Simulation summary

Q: What does DFT-r2SCAN give for trigonal AgPt3Ni2 (P-3m1)?
A: The resistivity times mean free path along worst axis is 12.9 ×10⁻¹⁶ Ω m² and the spin polarisation of current is 15 %.

Task: estimate the r²SCAN+rVV10 result for trigonal Tc2AmO8 (P-3m1).
Answer: sizes of spin moments (with spin-orbit coupling, Am) 5.37 μB, sizes of spin moments (with spin-orbit coupling, Tc) 0.19 μB and net spin moment (with spin-orbit coupling) 6.82 μB per formula unit

Task: estimate the DFT-r2SCAN result for tetragonal Zn9Co2Sr (I4_1/amd).
Answer: volume 15.4 Å³ per atom

Q: What does r²SCAN+rVV10 give for triclinic C8H22CeCl3O3 (P-1)?
A: The bulk over shear modulus is 2.14, the longitudinal sound speed is 3.21 km/s, the transverse sound speed is 1.72 km/s, the mean sound speed is 1.92 km/s, the Debye temperature is 265 K and the minimum lattice thermal conductivity is 0.79 W/(m K).

Q: What does r²SCAN+U shifted to the HSE06 gap give for orthorhombic MoGaLi2F8 (Cmmm)?
A: The refractive index at long wavelengths is 1.53, the electronic permittivity is 2.34, the refractive index at 589 nm is 1.54, the birefringence at long wavelengths is 0.047, the birefringence at 589 nm is 0.050 and the Abbe number is 68.

Task: estimate the DFT-r2SCAN result for orthorhombic Zn2YGe2 (Cmcm).
Answer: states at the Fermi level 0.26 per eV per atom

Q: What does r²SCAN+U give for LiZn2V3O8 (C2/c)?
A: The mean Bader charge (Li) is 0.90 e, the mean Bader charge (Zn) is 1.36 e, the mean Bader charge (V) is 2.12 e and the mean Bader charge (O) is -1.25 e.

Task: estimate the DFT-r2SCAN result for orthorhombic Al6AuPd5 (Cmmm).
Answer: colour CIELAB (L*) 67, colour CIELAB (a*) 20, colour CIELAB (b*) -6 and colour CIELAB (C*) 21

Task: estimate the r²SCAN+rVV10 result for LaPS4 (P21/c).
Answer: hole density of states mass 2.7 m_e, effective density of valence states at 300 K 1.1e+20 per cm³ and distance to the next valence band 0.00 eV

Task: estimate the DFT-r2SCAN result for tetragonal PdRh2Ti3 (P4/mmm).
Answer: shear modulus 61.8 GPa, Young's modulus 166 GPa, Poisson ratio 0.35, density 8.37 g/cm³, hydrostatic bulk modulus 180 GPa and universal anisotropy index 0.25

Task: estimate the DFT-r2SCAN result for tetragonal Ir3Zr2Mg (P4/mmm).
Answer: mean Bader basin volume (Mg) 5.2 Å³, mean Bader basin volume (Zr) 12.1 Å³ and mean Bader basin volume (Ir) 24.1 Å³

Q: What does DFT-r2SCAN give for monoclinic Ga3Cr2V4C3 (C2/c)?
A: The energy of formation is -0.42 eV per atom.

Q: What does DFT-r2SCAN give for tetragonal CuMgGe (P4/nmm)?
A: The wavelength (dip in reflectance) is 530 nm and the reflectance (dip in reflectance) is 21 %.

Q: What does DFT-r2SCAN give for monoclinic CoMnCaAs2 (Cm)?
A: The net moment is 0.00 μB per atom.

Q: What does r²SCAN+U give for orthorhombic CuF2 (cupric fluoride) (Cmmm)?
A: The energy above hull is 104 meV/atom and the density is 4.78 g/cm³.
In experiments on CuF2 (P21/c), the density is 4.85 g/cm³.

Task: estimate the DFT-r2SCAN result for tetragonal MnCs3H5 (I4/mcm).
Answer: energy above hull 0.0 meV/atom, cohesive energy 2.14 eV/atom and density 3.49 g/cm³

Q: What does DFT-r2SCAN give for monoclinic AlAg3Sr2 (Cm)?
A: The colour CIELAB (L*) is 84, the colour CIELAB (a*) is -4, the colour CIELAB (b*) is 5 and the colour CIELAB (C*) is 6.

Task: estimate the DFT-r2SCAN result for tetragonal Pd9Mn2Y (P4/mmm).
Answer: net moment 0.00 μB per atom

Q: What does DFT-r2SCAN give for monoclinic ZnAu3Ca3 (C2/m)?
A: The theoretical band gap is 0.00 eV.

Q: What does r²SCAN+rVV10 give for monoclinic C12H12O4 (C2/m)?
A: The electron mass (along b) is 3.5 m_e, the electron mass (along [101]) is 4.8 m_e and the electron mass (at 21° from c) is 9.2 m_e.

Task: estimate the DFT-r2SCAN result for monoclinic UCd2MgO6 (P2_1/c).
Answer: volume 12.5 Å³ per atom

Task: estimate the DFT-r2SCAN result for cubic AuPdZrSc (F-43m).
Answer: energy of formation -0.69 eV per atom

Q: What does DFT-r2SCAN give for orthorhombic FeCr3 (Cmmm)?
A: The energy of formation is 0.17 eV per atom.

Q: What does r²SCAN+rVV10 shifted to the HSE06 gap give for tetragonal TmRbTe4 (P4/nbm)?
A: The refractive index at 589 nm (across c) is 4.91 and the refractive index at 589 nm (along c) is 2.57.